| crystal | system | functional | result |
|---|---|---|---|
| Sc-doped wurtzite AlN with Sc on 16.7% of cation sites | film orientation (0001), biaxial strain +2%, one Al40Sc8N48 SQS, switching path: uniform, via layered hexagonal | DFT (PBEsol) | spontaneous polarisation along c, taken as half the switched charge 110.0 μC cm⁻² |
| Sc-doped wurtzite GaN with Sc on 25% of cation sites | film orientation (0001), biaxial strain 0%, one Ga36Sc12N48 SQS, switching path: uniform, via layered hexagonal | DFT (PBEsol) | spontaneous polarisation along c, taken as half the switched charge 121.5 μC cm⁻² |
| Mg-doped wurtzite ZnO with Mg on 58.3% of cation sites | stress-free, one Mg28Zn20O48 SQS, homogeneous ferroelectric reversal along the path through the layered-hexagonal nonpolar reference | r2SCAN+rVV10 | spontaneous polarisation along c, taken as half the switched charge 79.5 μC cm⁻²; mean anion–cation relative displacement 1.160 Å; effective charge per anion over the polarisation reversal path -2.01 e |
| Al-doped wurtzite Ga0.75Sc0.25N with Al on 25% of cation sites | stress-free, one Ga24Sc12Al12N48 SQS, homogeneous ferroelectric reversal along the path through the layered-hexagonal nonpolar reference | DFT (PBEsol) | spontaneous polarisation along c, taken as half the switched charge 120.2 μC cm⁻² |
| B-doped wurtzite GaN with B on 4.17% of cation sites | film orientation (0001), biaxial strain -1%, one Ga46B2N48 SQS, switching path: uniform, via layered hexagonal | r2SCAN meta-GGA | spontaneous polarisation along c, taken as half the switched charge 139.8 μC cm⁻² |
| Y-doped wurtzite Al0.75Sc0.25N with Y on 16.7% of cation sites | film orientation (0001), biaxial strain -2%, one Al28Sc12Y8N48 SQS, switching path: uniform, via layered hexagonal | r2SCAN meta-GGA | spontaneous polarisation along c, taken as half the switched charge 113.3 μC cm⁻² |
| wurtzite Ga0.75Sc0.25N with Gd on 12.5% of the cation sites | stress-free, one quasi-random Ga30Sc12Gd6N48 cell, uniform polarization reversal through the layered hexagonal structure | r2SCAN meta-GGA | spontaneous polarisation along c, taken as half the switched charge 108.0 μC cm⁻² |
| Ga-doped wurtzite Al0.67Sc0.33N with Ga on 8.33% of cation sites | film orientation (0001), biaxial strain -3%, one Al28Sc16Ga4N48 SQS, switching path: uniform, via layered hexagonal | r2SCAN+rVV10 | spontaneous polarisation along c, taken as half the switched charge 129.6 μC cm⁻²; mean anion–cation relative displacement 1.256 Å; effective charge per anion over the polarisation reversal path -2.91 e |
| B-doped wurtzite AlN with B on 2.08% of cation sites | stress-free, one Al47BN48 SQS, homogeneous ferroelectric reversal along the path through the layered-hexagonal nonpolar reference | DFT-LDA | spontaneous polarisation along c, taken as half the switched charge 137.0 μC cm⁻² |
| Sc-doped wurtzite GaN with Sc on 33.3% of cation sites | film orientation (0001), biaxial strain +3%, one Ga32Sc16N48 SQS, switching path: uniform, via layered hexagonal | DFT (PBEsol) | spontaneous polarisation along c, taken as half the switched charge 99.4 μC cm⁻² |
| wurtzite AlN with B on 6.25% of the cation sites | stress-free, one quasi-random Al45B3N48 cell, uniform polarization reversal through the layered hexagonal structure | DFT-LDA | spontaneous polarisation along c, taken as half the switched charge 139.3 μC cm⁻² |
| wurtzite GaN with 8.33% Zn on the cation sublattice and 8.33% O on the anion sublattice | stress-free, one Ga44Zn4N44O4 SQS, homogeneous ferroelectric reversal along the path through the layered-hexagonal nonpolar reference | DFT-LDA | spontaneous polarisation along c, taken as half the switched charge 132.2 μC cm⁻² |
| oxygen-doped wurtzite GaN (6.25% of the anion sites) with 2.08% compensating cation vacancies | homogeneous ferroelectric switching via the layered hexagonal (h-BN-like) state, Ga47N45O3 supercell, zero external stress | r2SCAN+rVV10 | spontaneous polarisation along c, taken as half the switched charge 130.0 μC cm⁻²; mean anion–cation relative displacement 1.270 Å; effective charge per anion over the polarisation reversal path -2.89 e |
| Gd-doped wurtzite GaN with Gd on 16.7% of cation sites | film orientation (0001), biaxial strain -2%, one Ga40Gd8N48 SQS, switching path: uniform, via layered hexagonal | r2SCAN meta-GGA | spontaneous polarisation along c, taken as half the switched charge 129.2 μC cm⁻² |
| wurtzite GaN with Sc on 50% of the cation sites | (0001) film at +3% biaxial strain, one quasi-random Ga24Sc24N48 cell, uniform polarization reversal through the layered hexagonal structure | DFT (PBEsol) | spontaneous polarisation along c, taken as half the switched charge 70.2 μC cm⁻² |
| polar orthorhombic (Pca21) HfO2 with Y on 6.25% of the cation sites and compensating vacancies on 1.56% of the O sites, with the dopants filling adjacent cation planes in turn, normal to the polar phase's b axis | stress-free, Hf30Y2O63 cell, uniform polarization reversal through the tetragonal structure | DFT-LDA | spontaneous polarisation along c, taken as half the switched charge 51.9 μC cm⁻² |